Computed values

crystal  case  method  remark  average interatomic distance in the bonds that stretch [Å]
(101)-oriented alpha-cristobalite SiO₂ with 4.9 Q3 Si-OH surface sites per nm²  band of the O-H stretch of weakly hydrogen-bonded OH bonded to Si (one mode per cell) at the reacting site after the step Hf-O-H* + SiMe3(NMe2) → Hf-O-SiMe3* + HNMe2 (earlier: HfCl4 binds at O-H and loses Cl as HCl, then H2O replaces the grafted group's Cl with OH, releasing HCl (three times)), cell covering 1.6 square nanometres  rev-vdW-DF2  another conformer than in r2SCAN+rVV10; the product may have lower forms  0.981